Calculations on a sheet of WSSe with DFT (LDA) (remark: doubtful) yield an E$_{vac}$ − E$_{VBM}$ of 6.0 eV.

Calculations on a sheet of Ge2Bi2Se5 (+1% biaxial strain in its plane) with mTASK yield an E$_{vac}$ − E$_{VBM}$ of 5.5 eV.